loss of one H atom from adsorbed SiHOH to the surface, forming SiOH* and H*, on Si-terminated Mo3Si(110) by r²SCAN+rVV10//rev-vdW-DF2 (remark: not checked against measurements) => reaction energy relative to isolated adsorbed species, without coadsorbate interactions 0.29 eV
unfunctionalized (0001) face of hexagonal La2O3, surface O atom (bonded to 4 La; 1.0 Å below the adsorbate-free surface's top heavy atom) beside the adsorbed product of the step SiMe3(NMe2) → SiMe3* + NMe2*, coverage 0.83 per nm² by r²SCAN on r²SCAN+rVV10 geometries (remark: the product may have lower forms) => ground-state q_Bader(O) -1.34 e
gaseous SiH(OH)2, name: hydridodihydroxosilicon by ωB97X-D3(BJ) => energy of zero-point vibrations 0.973 eV, min. harmonic vib. freq. 204 cm⁻¹, highest harmonic frequency ω_max 3923 cm⁻¹
cubic Si [Fd-3m, No. 227], cobalt interstitial at an intrinsic-type stacking fault with (111) fault plane, charge +1 by DFT-r2SCAN => Co magnetic moment at the lowest-energy site in the fault 1.17 μ_B, local magnetic moment on Co in the bulk-like region away from the fault 1.61 μ_B
gas-phase reaction GaH(NMe2)2 → GaH(NMe2) + NMe2 by ωB97M(2)//PBE0-D3(BJ) (remark: not checked against measurements) => bond dissociation enthalpy at 298 K 320.7 kJ mol⁻¹
Ge-O bond breaking by HF(aq) plus H3O⁺(aq) in SiGe modeled as a GeH2(SiH3)-OH cluster, 3 further explicit waters, etchant at 1 mol/L, its parts already together, associative path by ωB97M-V/SMD//B3LYP-D4 (remark: this method missed its lab check; rough, as its top isn't a saddle) => effective activation Gibbs energy at 25 °C (maximum rise above the lowest preceding minimum, reactants included) 26.0 kJ mol⁻¹, base-10 logarithm of the per-bond Eyring rate in s⁻¹ at 25 °C and a pre-associated etchant concentration of 1 mol L⁻¹ 8.2
gaseous Al(acac)⁺, doublet, cation of: (acetylacetonato)aluminium by ωB97X-D3(BJ) => energy of zero-point vibrations 3.120 eV
amorphous InGaZnO4, O atom (bonded to 2 Ga and 2 Zn at 1.87 to 2.24 Å), defect-free, quenched sample 6 by HSE06 on r²SCAN geometries (remark: such values missed their lab check; a learned potential made the glass) => ¹⁷O quadrupolar coupling constant C_Q -3.04 MHz
CHNH2(ads) → CHNH(ads) + H(ads) on the Co(0001) surface by harmonic transition-state theory on r²SCAN+rVV10//rev-vdW-DF2 (remark: the same calculation in rev-vdW-DF2 missed its lab check on barriers) => log10(k1/s⁻¹), forward step, T = 200 °C 4.2, log10(k1/s⁻¹), forward step, T = 300 °C 5.7, log10(k1/s⁻¹), forward step, T = 400 °C 6.8, base-10 logarithm of the per-site reverse rate constant in s⁻¹ at 300 °C and unit coverages -1.2
polar orthorhombic (Pca21) HfO2 with Y on 6.25% of the cation sites and Nb on 6.25% of the cation sites, stress-free, one quasi-random Hf28Y2Nb2O64 cell, uniform polarization reversal through the tetragonal structure by r²SCAN+rVV10 => transition-state cell volume normalised by the number of cation sites 33.53 Å3, computed band gap (at the transition state) 3.7 eV
oxygen-deficient ferroelectric o-phase HfO2 (Pca2_1), uncompensated, O-site vacancy fraction 4.69%, stress-free, Hf32O61 cell, single domain, axis 1 the long one and 3 along the polarization as counted from fluorite by DFT (LDA) (remark: not checked against measurements) => stiffness tensor element c44 94 GPa, stiffness tensor element c55 101 GPa, stiffness tensor element c66 143 GPa
the gas-phase dissociative ionization e⁻ + AsH2(NMe2) → AsH2 + NMe2⁺ + 2 e⁻ by CCSD(T)//ωB97X-D3(BJ) (remark: not checked against measurements; a ground state's spin is unsure; the ion is taken intact, though it has a lower isomer) => 0 K thermochemical limit for the reaction 11.24 eV
anatase phase of TiO2, (001) film at 0% biaxial strain, space group I41/amd, the ideal anatase cell's axes a ≤ b by DFT (LDA) (remark: the same calculation in r2SCAN+rVV10 missed its lab check; r2SCAN+rVV10 missed a lab check of how strain shifts anatase's soft mode) => a-axis soft-mode frequency 240 cm⁻¹, soft-mode frequency (E ∥ b) 240 cm⁻¹, soft-mode frequency along the c axis 347 cm⁻¹, soft-mode fraction of the ionic dielectric tensor component ε_ion,aa 0.76, soft-mode fraction of the ionic dielectric constant along b 0.76, soft-mode share of the c-axis lattice permittivity 1
an isolated pair of neutral Nb and Cd atoms, lowest electronic state found, positive if the Cd end is positive by scalar-relativistic r²SCAN => dipole moment μ at an interatomic distance of 0.3 Å -1.14 D, dipole moment μ at an interatomic distance of 0.35 Å -2.73 D, dipole moment μ at an interatomic distance of 0.4 Å -2.13 D, dipole moment μ at an interatomic distance of 0.45 Å -1.14 D, dipole moment μ at an interatomic distance of 0.5 Å -3.24 D, dipole moment μ at an interatomic distance of 0.6 Å -4.63 D
hydroxylated wurtzite ZnO(0001) surface with a bridging OH density of 5.6 nm⁻², reaction O-H* + SiH3(NiPr2) → O-SiH3* + HNiPr2 (first ligand exchange), 1.08 nm² cell by r²SCAN+rVV10 (remark: the polar slab has an unscreened field) => zero-point energy correction to the transition-state energy relative to the separated reactants -0.02 eV, ZPE(separated products) − ZPE(separated reactants) 0.07 eV
fcc Rh, ruthenium–vacancy pair (V_Rh–Ru_Rh), in the lowest form on its migration path by DFT-r2SCAN (remark: a rival form or path lies close; the same calculation in PBEsol missed its lab check) => V_rel -5.2 Å3
cubic SiC (3C, F-43m) doped with 4.5×10²⁰ cm⁻³ In (0.926% of the C sites), periodic array of neutral dopants, at the undoped r2SCAN lattice, no spin-orbit coupling by LAK on r²SCAN geometries (remark: not checked against measurements) => band velocity relative to the undoped band's (corrected for the array's band folding, valence band, at the level that one hole per dopant would reach) 0.96, spectral weight retained by the unfolded valence band at the level one hole per dopant would reach 85 %, share of the band on In (valence band, at the level that one hole per dopant would reach) 0.3 %, share of the band on the replaced atom before doping (valence band, at the level that one hole per dopant would reach) 0.7 %
gaseous Ru(C6H6), name: (benzene)ruthenium by B2GP-PLYP-D3(BJ)//ωB97X-D3(BJ) (remark: not checked against measurements) => vertical ionization potential 6.42 eV, adiabatic ionisation energy 6.37 eV, vertical electron affinity 0.43 eV, EA_adiab 0.48 eV, E(neutral) − E(anion) at the anion's equilibrium geometry 0.44 eV
H interstitial in 2:3:1 (In:Ga:Zn) amorphous In-Ga-Zn oxide, 174-atom sample no. 1, Fermi level at the conduction band minimum, against ½H2 by DFT-HSE06 (remark: a learned potential made the glass; not checked against measurements) => defect formation energy at the lowest-energy site, q = +1 -0.84 eV, formation energy at the most stable site in charge state -1 (hydride only at charge -1) 0.91 eV
CCH2CHC(ads) → CCHCHC(ads) + H(ads) on the Ir(111) surface by rev-vdW-DF2 => breaking C-H bond distance at the TS 1.47 angstrom, imaginary frequency of the transition state (magnitude, rigid slab) 719 cm⁻¹, net Bader charge of the adsorbate at the transition state -0.62 e, ZPE correction to Ea,fwd -0.15 eV
AlH2I(ads) → AlH2(ads) + I(ads) on the Cu(111) surface by optB88-vdW//rev-vdW-DF2 (remark: this method puts whole depositions too far uphill) => reaction energy relative to isolated adsorbed species, without coadsorbate interactions 0.06 eV
decomposition of adsorbed COOH to adsorbed CO and adsorbed OH on the W(110) surface by harmonic transition-state theory on rev-vdW-DF2 (remark: this method missed its lab check on barriers) => log10(k1/s⁻¹), forward step, T = 200 °C 9.3, log10(k1/s⁻¹), forward step, T = 300 °C 9.9, log10(k1/s⁻¹), forward step, T = 400 °C 10.4, base-10 logarithm of the per-site reverse rate constant in s⁻¹ at 300 °C and unit coverages -0.3
Cu3Au-type Mg3In by DFT-r2SCAN => lattice parameter a 4.4628 angstrom
CuAu-ordered GaAlAs2 [P-4m2, No. 115], gallium-site gold (Au_Ga), an ordered alloy by DFT-r2SCAN => nearest-neighbour Au–As distance, charge state 0 2.50 angstrom, Au off-site displacement, q = 0 0.09 angstrom, nearest-neighbour Au–As distance, charge state -1 2.51 angstrom, Au off-site displacement, q = -1 0.05 angstrom, nearest-neighbour Au–As distance, charge state -2 2.51 angstrom, Au off-site displacement, q = -2 0.06 angstrom